DFT results

[DFT-r2SCAN] Ba2O7Ta2 (Imma, no. 74): volume per atom = 15 Å3/atom